r²SCAN run on glassy InGaZnO₄, Zn atom (bonded to 4 O; 3.45 Å from the defect) at an O vacancy (charge +2; the missing O was bonded to 1 In, 1 Ga and 1 Zn; nearest metals Ga at 2.1 Å, Zn at 2.1 Å, In at 2.5 Å, Ga at 3.0 Å and Zn at 3.4 Å) (remark: not checked against measurements; a learned potential made the glass; without the cell's charged background, about 0.2 eV higher per unit of positive charge; with the core hole its sign may differ) finished: initial-state Zn 1s core-level shift (CLS) from the mean Zn binding energy in the defect-free film = -0.43 eV, Zn 1s binding energy shift in the initial-state approximation, relative to the same atom without the defect = 0.09 eV